First-principles data

CoPt in Cmcm by r2SCAN (remark: metallic, and in good metals electrons carry most of the heat) => Pugh's ratio B/G 2.76, speed of sound (longitudinal) 4.68 km s⁻¹, sound velocity vT (shear mode) 2.31 km s⁻¹, average speed of sound 2.59 km s⁻¹, Debye temperature TD 326 K, κph,min 0.92 W/mK
SrZr2N3 in Immm by r2SCAN => bulk resistivity times mean free path along the axis where the product is largest 32.2 ×10⁻¹⁶ Ω m²
In4RuBa in Pmma, No. 51 by r2SCAN => bulk resistivity times mean free path along the axis where the product is largest 31.9 ×10⁻¹⁶ Ω m²
C4H14CdCl4N2 in P21/c, No. 14 by r2SCAN+rVV10 => calculated direct band gap 4.17 eV
InCe3Rb4S8 in R-3m, No. 166 by r2SCAN+rVV10 => ΔEf -1.8 eV/atom
NbVWMo in F-43m by r2SCAN => Nb–W nearest-neighbor distance 2.73 angstrom, V–Mo nearest-neighbor distance 2.73 angstrom
Ti4CrLaBa4O15 in Cmmm, No. 65 by r2SCAN+U => ΔEf -3.4 eV/atom
calcium zirconium trioxide in R3c, No. 161 by r2SCAN => me* 2.20 m0